First-principles data

## NbSnS4 in P2/m
rVV10 results
DOS within ~0.2 eV of E$_F$: 0.464 states/eV per atom

## rhombohedral Cd5 Se7 Zn2 in R3m, #160, biaxial ε$_∥$ = +1%, (0001) plane
HSE06 results
volume: 27.6 Å3/atom